[DFT (r2SCAN)] orthorhombic As1 B4 N1 P2 [#38], pressurized to 12 GPa (remark: doubtful: the gap is so narrow that the bands may be crossed or inverted): calculated smallest direct gap = 0.088 eV
[DFT (PBE)] orthorhombic Lu1 Nb1 O4 [#65], pressurized to 1.5 GPa: calculated smallest direct gap = 2.232 eV
[DFT (PBEsol)] monoclinic C1 O4 Si1 [#3], +3% (001) biaxial strain: volume = 10.0 Å³ per atom
[DFT (PBE)] monoclinic Mn1 O3 P1 [#12]: magnetic moment = 1.00 μB per atom